Fe2Mn in Cmme, +1.6% biaxial strain in the (100) plane | PBEsol | maximum distance from Fe to its first-shell neighbors: 2.440 Å | strain component in the direction normal to (100): -1.759 %
LaPd2Si2 in I4/mmm, +1.5% biaxial strain in the (001) plane, other dimensions held | PBE | electronic density of states near the Fermi level (within about 0.2 eV): 0.515 states/eV per atom | strain energy per atom: 6.260 meV atom⁻¹ | mean in-plane stress (negative in compression): 3.564 GPa
HO2Sc in Cmc21 | GW (G0W0 from PBE) | calculated band gap E_g: 6.8 eV
Ga2NiSe4 in I-42m, +0.5% biaxial strain in the (001) plane | SevenNet-0 (machine-learned potential) | cell volume per atom: 24 Å^3/atom
GeMg2O6Sn in R3 | PBE0@PBE | calculated band gap E_g: 5.7 eV
RuNiGe4 in R-3m, +1% uniaxial strain along [11-20] | PBE | cell volume per atom: 17 Å^3/atom
Br2CuLi, isolated sheet, -1% uniaxial strain in its plane, at right angles to a shortest lattice vector | PW91 | calculated band gap E_g: 2.3 eV
Co3Fe2Ni3 in Pmmm | SevenNet-0 (machine-learned potential) | Hill shear modulus: 52.83 GPa | Young's modulus (Voigt–Reuss–Hill average): 142.3 GPa